First-principles data

Formula, Symmetry, Method, Computed band gap [eV], experiment
ScInGaAlN4, Pm, GGA-PBE, 1.90, -
10H-silicon carbide, "P3m1, #156", HSE06@PBE, 2.97, "SiC (phase not stated): band gap = 3.0 eV (indirect, at low temperature)"